HSE06 (relaxed in HSE06) gives the V_O+H complex in a-InGaO with In:Ga = 3:1 (14 sampled electron trap sites, E$_F$ at the CBM) (remark: a learned potential made the glass; not checked against measurements) a proportion of sites with a stable charge of +1 of 100 %.